Calculated properties

- cubic In3Rh4Sc (space group Im-3m, no. 229): r2SCAN ΔHf -0.72 eV/atom
- ZnTi2N MAX phase: r2SCAN+rVV10 ΔHf -1.18 eV/atom
- tetragonal BeV54 (space group P4/mmm, no. 123), nonmagnetic calculation: r2SCAN ΔHf 0.04 eV/atom
- monoclinic Ti6Sr2O13 (space group C2/m, no. 12): r2SCAN ΔHf -3.35 eV/atom
- orthorhombic Pd3Na2O4 (space group Immm, no. 71): r2SCAN+rVV10 ΔHf -1.02 eV/atom
- baddeleyite-type TaON: r2SCANh ΔHf -2.20 eV/atom
- orthorhombic Sn4Sr3Sb (space group Cmc21, no. 36): r2SCAN+rVV10 ΔHf -0.68 eV/atom
- monoclinic RhGeTe4 (space group P2/m, no. 10): r2SCAN+rVV10 ΔHf -0.25 eV/atom
- trigonal CsAsTeO6 (space group P312, no. 149): HSE06 ΔHf -1.29 eV/atom
- rhombohedral ordered Mg0.8Zn0.2O (space group R-3m, no. 166): HSE06 ΔHf -2.52 eV/atom
- rhombohedral GaLiRb2F6 (space group R-3m, no. 166): r2SCAN+rVV10 ΔHf -3.15 eV/atom
- tetragonal Sr3Ge2O7 (space group I4/mmm, no. 139): r2SCAN ΔHf -2.58 eV/atom
- monoclinic V2Sc2C3 (space group C2/m, no. 12): r2SCAN+rVV10 ΔHf -0.68 eV/atom
- rhombohedral Sb8Se3 (space group R-3m, no. 166): r2SCAN+rVV10 ΔHf -0.11 eV/atom
- Sr3GeN3 (space group R-3): r2SCAN+rVV10 ΔHf -0.86 eV/atom
- tetragonal CrLuO4 (space group I41/amd, no. 141): r2SCANh ΔHf -2.74 eV/atom